Calculated properties

Within r²SCAN, MgBiAsO4 [Cm, #8] (remark: doubtful: the cell and its end members may not have kept one structure) is found to have an energy of mixing from MgBi2O4 and MgAs2O4 in the C2/m structure of 35.38 meV/atom.